{"formula": "clean Cu(100)", "case": "ordered monolayer of the phosphonic acid C8H19O3P (R-PO(OH)2 → RPO3H* + ½ H2, R = octyl), 5.26 molecules per nm², 2 per cell", "xc": "optB88-vdW on rev-vdW-DF2 geometries", "remark": "not checked against measurements; a proton has passed between the heads, so the equation gives their average form", "energy of reaction per attached molecule starting from the unfunctionalised substrate and the gas (negative if downhill) [eV]": -2.70}
{"formula": "clean α-Al2O3(0001) surface", "case": "ordered monolayer of the thiol C11H25NS (R-SH → RS* + H*, R = 11-aminoundecyl, H* on a surface anion), 5.11 molecules per nm², 1 per cell", "xc": "BEEF-vdW on rev-vdW-DF2 geometries", "remark": "not checked against measurements", "energy of reaction per attached molecule starting from the unfunctionalised substrate and the gas (negative if downhill) [eV]": -1.81}
{"formula": "bare Mo(110)", "case": "ordered monolayer of the carboxylic acid C19H38O2 (R-COOH → RCOO* + ½ H2, R = octadecyl), 3.58 molecules per nm², 1 per cell", "xc": "r2SCAN+rVV10 on rev-vdW-DF2 geometries", "remark": "not checked against measurements; a carboxylate has bent over, and binds through its carbon too", "energy of reaction per attached molecule starting from the unfunctionalised substrate and the gas (negative if downhill) [eV]": -4.08}